Within r2SCAN, ZnTi3Zr (space group P-1, No. 2) is found to have a states at the Fermi level of 1.07 per eV per atom.
Within r2SCAN, Rh3BaGe2 (space group Imma, No. 74) is found to have an absorption of a small sphere in water (400 to 700 nm) of 19 μm²/μm³ and an absorption of a small sphere in water (700 to 1350 nm) of 5.8 μm²/μm³.